Relaxed structures from a DFT study of the reaction Bi (adatom) + P (top layer) → Bi (top layer) + P (adatom) (incorporation of an adatom) on clean GaP(110)

They can include metastable forms and reference structures, such as a clean host or a free molecule. Learned potentials proposed many of the starting structures, and made any amorphous part.

A slab (BiGa30H12P30, net moment 1 μB), relaxed in r2SCAN+rVV10 with the first 24 atoms held:
73
Lattice="11.5332 0 0 0 10.8736 0 0 0 22.5" pbc="T T F"
H 1.922 3.625 6
H 5.767 3.625 6
H 9.611 3.625 6
H 1.922 9.062 6
H 5.767 9.062 6
H 9.611 9.062 6
H 0 0.534 6.114
H 3.844 0.534 6.114
H 7.689 0.534 6.114
H 0 5.97 6.114
H 3.844 5.97 6.114
H 7.689 5.97 6.114
P 0 1.359 7.282
P 3.844 1.359 7.282
P 7.689 1.359 7.282
Ga 1.922 2.718 7.282
Ga 5.767 2.718 7.282
Ga 9.611 2.718 7.282
P 0 6.796 7.282
P 3.844 6.796 7.282
P 7.689 6.796 7.282
Ga 1.922 8.155 7.282
Ga 5.767 8.155 7.282
Ga 9.611 8.155 7.282
P 1.922 4.002 9.228
P 5.763 4.01 9.212
P 9.615 4.01 9.212
Ga 0.005 5.373 9.179
Ga 3.84 5.373 9.179
Ga 7.689 5.363 9.156
P 1.922 9.449 9.22
P 5.76 9.458 9.213
P 9.618 9.458 9.213
Ga 0.007 10.814 9.183
Ga 3.837 10.814 9.184
Ga 7.689 10.808 9.174
P 0.002 1.254 11.147
P 3.842 1.254 11.146
P 7.689 1.267 11.117
Ga 1.922 2.629 11.131
Ga 5.754 2.621 11.098
Ga 9.624 2.621 11.098
P 0.011 6.724 11.127
P 3.833 6.724 11.127
P 7.689 6.759 11.065
Ga 1.923 8.117 11.145
Ga 5.746 8.098 11.112
Ga 9.632 8.098 11.112
Ga 7.689 5.324 12.917
P 5.766 3.989 12.988
P 9.612 3.989 12.989
P 1.923 4.012 13.051
Ga 3.856 5.354 13.078
Ga 11.522 5.354 13.078
P 1.923 9.499 13.094
P 5.769 9.451 13.068
P 9.609 9.451 13.068
Ga 7.689 10.845 13.114
Ga 3.865 0.002 13.199
Ga 11.514 0.002 13.199
Ga 1.923 2.299 14.634
Ga 1.923 7.708 14.557
Ga 5.666 7.686 14.56
Ga 9.711 7.686 14.56
Ga 5.837 2.503 14.809
Ga 9.543 2.501 14.808
P 7.689 6.552 14.994
P 7.69 1.103 15.154
P 3.888 1.238 15.221
P 11.492 1.237 15.221
P 0.034 6.511 15.177
P 3.811 6.511 15.177
Bi 7.689 4.201 16.374

A slab (BiGa30H12P30, net moment 1 μB), relaxed in r2SCAN+rVV10 with the first 24 atoms held:
73
Lattice="11.5332 0 0 0 10.8736 0 0 0 22.5" pbc="T T F"
H 1.922 3.625 6
H 5.767 3.625 6
H 9.611 3.625 6
H 1.922 9.062 6
H 5.767 9.062 6
H 9.611 9.062 6
H 0 0.534 6.114
H 3.844 0.534 6.114
H 7.689 0.534 6.114
H 0 5.97 6.114
H 3.844 5.97 6.114
H 7.689 5.97 6.114
P 0 1.359 7.282
P 3.844 1.359 7.282
P 7.689 1.359 7.282
Ga 1.922 2.718 7.282
Ga 5.767 2.718 7.282
Ga 9.611 2.718 7.282
P 0 6.796 7.282
P 3.844 6.796 7.282
P 7.689 6.796 7.282
Ga 1.922 8.155 7.282
Ga 5.767 8.155 7.282
Ga 9.611 8.155 7.282
P 1.918 4.01 9.213
P 5.77 4.01 9.213
P 9.611 4.002 9.228
Ga 3.844 5.363 9.156
Ga 7.694 5.372 9.179
Ga 11.528 5.373 9.179
P 9.611 9.449 9.22
P 1.916 9.458 9.213
P 5.773 9.458 9.213
Ga 3.844 10.808 9.174
Ga 7.696 10.814 9.184
Ga 11.526 10.814 9.183
P 3.844 1.267 11.117
P 7.691 1.254 11.147
P 11.531 1.254 11.147
Ga 1.909 2.621 11.098
Ga 5.779 2.621 11.098
Ga 9.611 2.63 11.131
P 7.699 6.724 11.127
P 11.522 6.725 11.127
P 3.844 6.759 11.064
Ga 1.901 8.098 11.111
Ga 5.787 8.098 11.111
Ga 9.61 8.117 11.145
Ga 3.844 5.324 12.916
P 1.92 3.989 12.988
P 5.767 3.989 12.988
P 9.61 4.012 13.051
Ga 0.011 5.354 13.078
Ga 7.677 5.354 13.078
P 1.924 9.451 13.068
P 5.763 9.45 13.068
P 9.61 9.498 13.094
Ga 3.844 10.844 13.113
Ga 0.019 0.001 13.199
Ga 7.668 0.001 13.199
Ga 9.61 2.299 14.633
Ga 1.821 7.685 14.56
Ga 5.866 7.685 14.56
Ga 9.61 7.708 14.558
Ga 1.99 2.504 14.809
Ga 5.696 2.501 14.807
P 3.843 6.551 14.993
P 3.842 1.103 15.154
P 0.041 1.238 15.22
P 7.646 1.237 15.221
P 7.721 6.511 15.177
P 11.499 6.511 15.177
Bi 3.842 4.2 16.373

A slab (BiGa30H12P30, net moment 1 μB), relaxed in r2SCAN+rVV10 with the first 24 atoms held:
73
Lattice="11.5332 0 0 0 10.8736 0 0 0 22.5" pbc="T T F"
H 1.922 3.625 6
H 5.767 3.625 6
H 9.611 3.625 6
H 1.922 9.062 6
H 5.767 9.062 6
H 9.611 9.062 6
H 0 0.534 6.114
H 3.844 0.534 6.114
H 7.689 0.534 6.114
H 0 5.97 6.114
H 3.844 5.97 6.114
H 7.689 5.97 6.114
P 0 1.359 7.282
P 3.844 1.359 7.282
P 7.689 1.359 7.282
Ga 1.922 2.718 7.282
Ga 5.767 2.718 7.282
Ga 9.611 2.718 7.282
P 0 6.796 7.282
P 3.844 6.796 7.282
P 7.689 6.796 7.282
Ga 1.922 8.155 7.282
Ga 5.767 8.155 7.282
Ga 9.611 8.155 7.282
P 1.922 4.013 9.216
P 5.767 4.013 9.216
P 9.611 4.005 9.217
Ga 3.844 5.37 9.17
Ga 7.697 5.368 9.173
Ga 11.525 5.368 9.173
P 1.916 9.457 9.208
P 5.772 9.456 9.208
P 9.611 9.451 9.224
Ga 3.844 10.81 9.186
Ga 7.693 10.815 9.182
Ga 11.529 10.816 9.182
P 3.844 1.29 11.137
P 7.691 1.284 11.131
P 11.531 1.284 11.132
Ga 1.914 2.645 11.114
Ga 5.775 2.645 11.114
Ga 9.611 2.65 11.126
P 3.845 6.733 11.095
P 7.709 6.703 11.12
P 11.513 6.703 11.12
Ga 1.897 8.062 11.078
Ga 5.792 8.063 11.08
Ga 9.611 8.112 11.146
P 1.946 4.029 13.011
P 5.742 4.029 13.011
P 1.899 9.441 12.984
P 5.789 9.441 12.984
Ga 0.03 0.003 13.144
Ga 7.657 0.003 13.144
P 9.611 4.007 13.066
Ga 0.003 5.374 13.106
Ga 3.845 5.419 13.071
Ga 7.685 5.374 13.105
P 9.611 9.52 13.085
Ga 3.843 10.768 13.054
Ga 1.917 7.721 14.534
Ga 5.772 7.721 14.534
Ga 9.61 2.272 14.629
Ga 9.611 7.723 14.552
Ga 1.974 2.627 14.873
Ga 5.715 2.628 14.873
P 0.002 6.582 15.149
P 3.844 6.593 15.14
P 7.687 6.581 15.149
P 0.098 1.209 15.204
P 7.589 1.209 15.203
Bi 3.846 0.114 15.782
P 3.844 2.686 16.315

A slab (BiGa30H12P30, net moment 1 μB), relaxed in r2SCAN+rVV10 with the first 24 atoms held:
73
Lattice="11.5332 0 0 0 10.8736 0 0 0 22.5" pbc="T T F"
H 1.922 3.625 6
H 5.767 3.625 6
H 9.611 3.625 6
H 1.922 9.062 6
H 5.767 9.062 6
H 9.611 9.062 6
H 0 0.534 6.114
H 3.844 0.534 6.114
H 7.689 0.534 6.114
H 0 5.97 6.114
H 3.844 5.97 6.114
H 7.689 5.97 6.114
P 0 1.359 7.282
P 3.844 1.359 7.282
P 7.689 1.359 7.282
Ga 1.922 2.718 7.282
Ga 5.767 2.718 7.282
Ga 9.611 2.718 7.282
P 0 6.796 7.282
P 3.844 6.796 7.282
P 7.689 6.796 7.282
Ga 1.922 8.155 7.282
Ga 5.767 8.155 7.282
Ga 9.611 8.155 7.282
P 1.924 4.008 9.218
P 5.764 4.004 9.23
P 9.611 4.017 9.202
Ga 0.004 5.369 9.169
Ga 3.843 5.37 9.178
Ga 7.684 5.367 9.169
P 1.928 9.45 9.221
P 5.761 9.453 9.213
P 9.613 9.459 9.209
Ga 0.006 10.81 9.174
Ga 3.845 10.818 9.189
Ga 7.687 10.81 9.182
P 0.004 1.282 11.115
P 7.7 1.291 11.13
Ga 1.922 2.649 11.124
Ga 5.766 2.637 11.141
Ga 9.623 2.647 11.087
P 0 6.72 11.101
P 3.836 6.697 11.134
P 7.688 6.728 11.094
Ga 1.921 8.088 11.124
Ga 5.754 8.07 11.096
Ga 9.613 8.084 11.094
P 3.843 1.28 11.154
P 5.799 4.024 13.048
P 9.597 4.042 12.969
P 9.62 9.45 13.019
P 5.774 9.454 12.999
P 1.904 4.015 13.051
Ga 3.849 5.369 13.132
Ga 7.692 5.423 13.076
Ga 11.529 5.396 13.076
P 1.905 9.477 13.051
Ga 3.851 10.816 13.128
Ga 7.709 10.824 13.09
Ga 11.509 10.854 13.105
Ga 1.917 7.706 14.548
Ga 5.779 7.732 14.539
Ga 9.613 7.712 14.547
Ga 1.762 2.347 14.67
Ga 9.627 2.594 14.767
Ga 5.877 2.699 14.963
P 7.692 6.58 15.147
P 11.529 6.562 15.143
P 11.378 1.147 15.165
P 3.854 6.597 15.162
P 7.311 0.557 15.35
Bi 3.89 1.053 15.676
P 7.858 2.485 16.235

A slab (BiGa30H12P30, net moment 1 μB), relaxed in r2SCAN+rVV10 with the first 24 atoms held:
73
Lattice="11.5332 0 0 0 10.8736 0 0 0 22.5" pbc="T T F"
H 1.922 3.625 6
H 5.767 3.625 6
H 9.611 3.625 6
H 1.922 9.062 6
H 5.767 9.062 6
H 9.611 9.062 6
H 0 0.534 6.114
H 3.844 0.534 6.114
H 7.689 0.534 6.114
H 0 5.97 6.114
H 3.844 5.97 6.114
H 7.689 5.97 6.114
P 0 1.359 7.282
P 3.844 1.359 7.282
P 7.689 1.359 7.282
Ga 1.922 2.718 7.282
Ga 5.767 2.718 7.282
Ga 9.611 2.718 7.282
P 0 6.796 7.282
P 3.844 6.796 7.282
P 7.689 6.796 7.282
Ga 1.922 8.155 7.282
Ga 5.767 8.155 7.282
Ga 9.611 8.155 7.282
Ga 7.691 5.35 9.135
P 1.923 3.992 9.234
P 5.76 3.996 9.234
P 9.616 4 9.208
Ga 0.004 5.369 9.178
Ga 3.837 5.37 9.186
P 1.925 9.453 9.222
P 5.754 9.464 9.209
P 9.62 9.475 9.204
Ga 0.013 10.817 9.183
Ga 3.837 10.819 9.187
Ga 7.684 10.809 9.175
P 7.7 6.807 10.986
P 7.693 1.237 11.137
Ga 1.922 2.612 11.139
Ga 5.768 2.59 11.126
Ga 9.625 2.595 11.081
P 3.824 6.736 11.131
P 0.005 6.751 11.107
Ga 5.743 8.098 11.1
Ga 9.64 8.138 11.112
P 0.003 1.238 11.158
P 3.849 1.234 11.175
Ga 1.912 8.138 11.159
Ga 7.708 5.361 12.781
P 9.603 4.013 12.906
P 1.907 4.031 13.02
P 5.778 4.029 12.968
Ga 11.511 5.372 13.035
Ga 3.844 5.367 13.082
P 5.799 9.371 13.096
P 9.6 9.44 13.11
P 1.888 9.515 13.133
Ga 3.881 10.804 13.203
Ga 7.67 10.838 13.165
Ga 11.469 0.062 13.265
Ga 5.722 7.578 14.591
Ga 9.737 7.639 14.573
Ga 1.935 7.694 14.564
Ga 1.796 2.429 14.708
Ga 9.392 2.789 14.89
P 7.763 6.385 14.943
Ga 6.476 3.063 14.977
P 7.725 1.116 15.177
P 0.063 6.468 15.17
P 3.813 6.479 15.199
P 11.352 1.386 15.252
Bi 4.091 1.328 15.582
P 7.917 4.524 16.182

A slab (BiGa30H12P30, net moment 1 μB), relaxed in r2SCAN+rVV10 with the first 24 atoms held:
73
Lattice="11.5332 0 0 0 10.8736 0 0 0 22.5" pbc="T T F"
H 1.922 3.625 6
H 5.767 3.625 6
H 9.611 3.625 6
H 1.922 9.062 6
H 5.767 9.062 6
H 9.611 9.062 6
H 0 0.534 6.114
H 3.844 0.534 6.114
H 7.689 0.534 6.114
H 0 5.97 6.114
H 3.844 5.97 6.114
H 7.689 5.97 6.114
P 0 1.359 7.282
P 3.844 1.359 7.282
P 7.689 1.359 7.282
Ga 1.922 2.718 7.282
Ga 5.767 2.718 7.282
Ga 9.611 2.718 7.282
P 0 6.796 7.282
P 3.844 6.796 7.282
P 7.689 6.796 7.282
Ga 1.922 8.155 7.282
Ga 5.767 8.155 7.282
Ga 9.611 8.155 7.282
P 1.918 4.007 9.22
P 5.77 4.007 9.22
P 9.611 4.009 9.219
Ga 3.844 5.358 9.158
Ga 7.691 5.372 9.181
Ga 11.531 5.372 9.181
P 9.611 9.448 9.219
P 1.92 9.458 9.209
P 5.769 9.459 9.209
Ga 3.844 10.816 9.189
Ga 7.694 10.812 9.174
Ga 11.528 10.812 9.175
P 7.701 1.265 11.13
P 11.522 1.265 11.131
Ga 1.905 2.63 11.114
Ga 5.784 2.628 11.113
Ga 9.611 2.66 11.132
P 7.694 6.716 11.126
P 11.528 6.716 11.126
P 3.845 6.752 11.066
Ga 1.898 8.092 11.103
Ga 5.791 8.092 11.101
Ga 9.611 8.086 11.123
P 3.844 1.281 11.151
Ga 3.848 5.331 12.923
P 1.897 4.026 13.024
P 5.795 4.023 13.023
P 1.93 9.426 13.024
P 5.757 9.425 13.023
P 9.611 4.066 13.052
Ga 0.007 5.438 13.143
Ga 7.681 5.438 13.141
P 9.61 9.438 13.063
Ga 0.007 10.8 13.114
Ga 3.844 10.8 13.121
Ga 7.68 10.8 13.113
Ga 9.611 2.279 14.514
Ga 1.818 2.364 14.639
Ga 5.872 2.363 14.64
Ga 9.607 7.724 14.64
Ga 1.916 7.856 14.755
Ga 5.768 7.861 14.758
P 7.739 1.137 15.15
P 11.484 1.139 15.15
P 3.834 6.353 15.088
P 0.018 6.59 15.226
P 7.662 6.588 15.224
Bi 3.844 1.024 15.686
P 3.847 8.299 16.152

A slab (BiGa30H12P30, net moment 1 μB), relaxed in r2SCAN+rVV10 with the first 24 atoms held:
73
Lattice="11.5332 0 0 0 10.8736 0 0 0 22.5" pbc="T T F"
H 1.922 3.625 6
H 5.767 3.625 6
H 9.611 3.625 6
H 1.922 9.062 6
H 5.767 9.062 6
H 9.611 9.062 6
H 0 0.534 6.114
H 3.844 0.534 6.114
H 7.689 0.534 6.114
H 0 5.97 6.114
H 3.844 5.97 6.114
H 7.689 5.97 6.114
P 0 1.359 7.282
P 3.844 1.359 7.282
P 7.689 1.359 7.282
Ga 1.922 2.718 7.282
Ga 5.767 2.718 7.282
Ga 9.611 2.718 7.282
P 0 6.796 7.282
P 3.844 6.796 7.282
P 7.689 6.796 7.282
Ga 1.922 8.155 7.282
Ga 5.767 8.155 7.282
Ga 9.611 8.155 7.282
P 1.925 4.005 9.224
P 5.761 4.011 9.22
P 9.614 4.02 9.201
Ga 0.007 5.369 9.17
Ga 3.841 5.374 9.179
Ga 7.685 5.37 9.173
P 1.925 9.448 9.222
P 5.76 9.449 9.219
P 9.615 9.453 9.213
Ga 0.006 10.811 9.181
Ga 3.841 10.817 9.195
Ga 7.686 10.799 9.16
P 0.002 1.275 11.13
P 7.691 1.317 11.071
Ga 1.92 2.643 11.134
Ga 5.746 2.653 11.129
Ga 9.635 2.657 11.092
P 0.004 6.707 11.113
P 3.837 6.701 11.137
P 7.691 6.719 11.111
Ga 1.92 8.086 11.126
Ga 5.759 8.072 11.11
Ga 9.622 8.073 11.097
P 3.84 1.274 11.164
Ga 7.706 10.781 12.936
P 5.784 4.006 13.042
P 9.601 4.004 13
P 9.63 9.45 13.025
P 5.762 9.463 13.031
P 1.909 4.011 13.062
Ga 3.852 5.362 13.126
Ga 7.691 5.382 13.083
Ga 11.519 5.375 13.091
P 1.912 9.473 13.05
Ga 11.524 10.858 13.14
Ga 3.839 10.84 13.17
Ga 1.916 7.705 14.544
Ga 5.776 7.706 14.544
Ga 9.608 7.702 14.548
Ga 1.798 2.377 14.716
Ga 9.64 2.445 14.725
Ga 5.855 2.584 14.894
P 7.683 0.965 15.089
P 7.691 6.562 15.147
P 11.528 6.565 15.147
P 11.456 1.137 15.211
P 3.847 6.587 15.161
Bi 3.861 1.049 15.727
P 7.837 2.864 16.187

A slab (BiGa30H12P30, net moment 1 μB), relaxed in r2SCAN+rVV10 with the first 24 atoms held:
73
Lattice="11.5332 0 0 0 10.8736 0 0 0 22.5" pbc="T T F"
H 1.922 3.625 6
H 5.767 3.625 6
H 9.611 3.625 6
H 1.922 9.062 6
H 5.767 9.062 6
H 9.611 9.062 6
H 0 0.534 6.114
H 3.844 0.534 6.114
H 7.689 0.534 6.114
H 0 5.97 6.114
H 3.844 5.97 6.114
H 7.689 5.97 6.114
P 0 1.359 7.282
P 3.844 1.359 7.282
P 7.689 1.359 7.282
Ga 1.922 2.718 7.282
Ga 5.767 2.718 7.282
Ga 9.611 2.718 7.282
P 0 6.796 7.282
P 3.844 6.796 7.282
P 7.689 6.796 7.282
Ga 1.922 8.155 7.282
Ga 5.767 8.155 7.282
Ga 9.611 8.155 7.282
P 1.928 4.01 9.22
P 5.763 4.005 9.224
P 9.608 4.021 9.201
Ga 0.004 5.37 9.173
Ga 3.847 5.374 9.179
Ga 7.681 5.369 9.169
P 1.929 9.449 9.218
P 5.764 9.447 9.222
P 9.607 9.453 9.212
Ga 0.003 10.8 9.16
Ga 3.848 10.818 9.195
Ga 7.683 10.811 9.18
P 7.687 1.275 11.129
P 11.53 1.317 11.072
Ga 5.769 2.643 11.134
Ga 1.943 2.652 11.13
Ga 9.587 2.657 11.09
P 3.851 6.702 11.137
P 7.684 6.707 11.113
P 11.532 6.72 11.111
Ga 1.931 8.073 11.11
Ga 5.769 8.086 11.126
Ga 9.601 8.073 11.097
P 3.849 1.273 11.165
Ga 11.51 10.782 12.938
P 1.906 4.007 13.042
P 9.622 4.005 12.998
P 9.59 9.448 13.024
P 1.925 9.466 13.033
P 5.781 4.011 13.062
Ga 3.838 5.362 13.126
Ga 7.704 5.374 13.091
Ga 11.532 5.383 13.082
P 5.776 9.473 13.051
Ga 7.698 10.857 13.138
Ga 3.849 10.84 13.172
Ga 1.912 7.707 14.544
Ga 5.773 7.704 14.544
Ga 9.613 7.701 14.548
Ga 5.897 2.378 14.717
Ga 9.586 2.448 14.725
Ga 1.839 2.588 14.897
P 0.02 0.966 15.09
P 7.694 6.564 15.147
P 11.53 6.562 15.147
P 7.773 1.136 15.209
P 3.841 6.588 15.16
Bi 3.834 1.053 15.728
P 11.384 2.862 16.189

A slab (BiGa30H12P30, net moment 1 μB), relaxed in r2SCAN+rVV10 with the first 24 atoms held:
73
Lattice="11.5332 0 0 0 10.8736 0 0 0 22.5" pbc="T T F"
H 1.922 3.625 6
H 5.767 3.625 6
H 9.611 3.625 6
H 1.922 9.062 6
H 5.767 9.062 6
H 9.611 9.062 6
H 0 0.534 6.114
H 3.844 0.534 6.114
H 7.689 0.534 6.114
H 0 5.97 6.114
H 3.844 5.97 6.114
H 7.689 5.97 6.114
P 0 1.359 7.282
P 3.844 1.359 7.282
P 7.689 1.359 7.282
Ga 1.922 2.718 7.282
Ga 5.767 2.718 7.282
Ga 9.611 2.718 7.282
P 0 6.796 7.282
P 3.844 6.796 7.282
P 7.689 6.796 7.282
Ga 1.922 8.155 7.282
Ga 5.767 8.155 7.282
Ga 9.611 8.155 7.282
Ga 7.687 10.798 9.147
P 1.928 4.01 9.22
P 5.756 4.017 9.219
P 9.616 4.028 9.206
Ga 0.013 5.37 9.177
Ga 3.841 5.377 9.181
Ga 7.682 5.369 9.175
P 1.927 9.438 9.231
P 5.759 9.445 9.223
P 9.613 9.446 9.202
Ga 0.004 10.807 9.177
Ga 3.838 10.82 9.199
P 7.68 1.344 11.036
P 0.003 1.306 11.111
Ga 5.745 2.675 11.135
Ga 9.626 2.684 11.11
P 0.011 6.685 11.132
P 7.692 6.684 11.126
Ga 5.761 8.041 11.102
Ga 9.629 8.031 11.062
Ga 1.932 8.053 11.127
P 3.825 1.309 11.16
Ga 1.903 2.697 11.158
P 3.853 6.665 11.16
Ga 7.718 10.736 12.827
P 9.633 9.438 12.893
P 5.766 9.435 12.994
P 1.922 9.453 13.029
Ga -0.001 10.807 13.046
P 5.806 3.966 13.128
P 9.611 4.035 13.075
P 1.872 4.081 13.107
Ga 3.852 10.795 13.095
Ga 3.856 5.369 13.203
Ga 7.688 5.427 13.167
Ga 11.473 5.516 13.232
Ga 9.8 2.239 14.507
Ga 1.837 7.75 14.618
Ga 5.751 7.769 14.631
Ga 5.853 2.241 14.721
Ga 1.874 2.363 14.655
P 7.874 0.994 14.931
Ga 9.388 8.23 14.867
P 0.052 1.047 15.169
P 3.797 6.645 15.199
P 7.667 6.632 15.172
P 11.357 6.821 15.225
Bi 3.83 0.917 15.725
P 7.96 9.997 16.084
